Computed values

BaHfAl (space group Pnma) by r2SCAN → density 6.28 g/cm³, energy above competing phases 467 meV/atom, cohesive energy 3.85 eV/atom, states at Fermi level 0.39 per eV per atom
Ti2ReO6 (space group P2_1/c) by HSE06 → calculated least direct gap 1.76 eV